First-principles data

With r2SCAN, we obtain for a RhGe/6H-SiC(0001) stack an interface energy of 1.30 J/m². With r2SCAN, we obtain for a Ga/BP(110) stack an interface energy of 1.34 J/m². Calculations on a TaRu/GaN(000$\bar{1}$) stack with r2SCAN yield an interface energy of 0.98 J/m². With r2SCAN, we obtain for an Os/ZnS(110) stack an interface energy of 2.34 J/m². With r2SCAN, we obtain for YSi on Si(001), with segregated Mo an interface energy of 0.87 J/m². With r2SCAN, we obtain for ZrZn2 on ZnTe(001) an interface energy of 0.62 J/m². Calculations on a Pt$_{3}$In/diamond(100) stack with r2SCAN yield an interface energy of 4.23 J/m². With r2SCAN, we obtain for ZrRu2 on In2AsP(110) an interface energy of 0.24 J/m². Calculations on an YZn$_{12}$/4H-SiC(000$\bar{1}$) stack with r2SCAN yield an interface energy of 1.89 J/m². With r2SCAN, we obtain for a TiAl$_{3}$/GaAs(110) stack an interface energy of 0.99 J/m². With r2SCAN, we obtain for a Ti$_{3}$Pt/diamond(110) stack an interface energy of 2.75 J/m². With r2SCAN, we obtain for YSi on diamond(111) an interface energy of 3.11 J/m².